First-principles data

Li2PbGeS4 in No. 121, (100) slab, 13.0 Å slab by DFT-r2SCAN → calculated lowest direct band-gap energy E_dir 2.399 eV
ZnTe, (10-10) film, ~7 Å thick by PBEsol+D3 → ionization potential (IP) 5.24 eV